DFT results

When NiCuS4 in #15 is calculated with rVV10, the mean atomic volume is 18.3 Å³/atom.
When a neutral iron-on-platinum antisite defect (site 1 of 4) in Fe2Pt9Zn in #123 (48-site supercell, all Δμ = 0 relative to the elemental phases) is calculated with SevenNet-0 (machine-learned potential), the E_form is -0.14 eV.
We ran GGA-PBEsol on a zirconium dopant on an yttrium site (site 1 of 3) in Y7Rh3 in #186 (site fraction 1/28) and found that its density of states N(E) averaged over approximately E_F ± 0.4 eV is 1.093 states/eV per atom.
When Mn4Fe4Co in #139 is calculated with GGA-PBEsol, the mean atomic volume is 10.7 Å³/atom.
When Li3BiO4 in #217 is calculated with GGA-PBEsol, the effective mass of electrons is 0.42 mₑ.
When the (10-10) surface of Co2Ni2Cu in P-3m1 (4.3 Å film) is calculated with r²SCAN (remark: doubtful: it includes the strain energy of another functional's geometry), the specific surface energy is 2.59 J m⁻².
We ran HISS on the (10-11) surface of Pd2AuBi4 in R-3m (3.9 Å film) (remark: doubtful: it includes the strain energy of another functional's geometry) and found that its specific surface energy is 0.29 J m⁻².
We ran GGA-PBEsol on Ba substituting for Ca in Ca2AgGa6Sn in C222 (1 in 6) and found that its density of states N(E) averaged over approximately E_F ± 0.4 eV is 0.262 states/eV per atom.
We ran HSE on the (100) SrAgTaS4 surface in #11 (slab thickness = 11.8 Å) and found that its specific surface energy is 0.45 J m⁻².
We ran MS-PBEl on Nb6NiAu in #200 and found that its density of states N(E) averaged over approximately E_F ± 0.4 eV is 1.157 states/eV per atom.
When a rhenium dopant on a manganese site (next to 4 Co and 4 Mn) in inverse Heusler Mn2CoGa in #216 (site fraction 1/16) is calculated with GAM, the density of states N(E) averaged over approximately E_F ± 0.4 eV is 0.760 states/eV per atom, the DOS spin polarization near E_F is -29.21 %, the total magnetic moment per cell is 58.46 μ_B and the highest spin magnetic moment among all atomic sites is 3.441 μ_B.
We ran BEEF-vdW on a molybdenum dopant on a tantalum site in monoclinic InTaO4 (site fraction 1/4) and found that its total magnetic moment per cell is 1 μ_B and its highest spin magnetic moment among all atomic sites is 0.769 μ_B.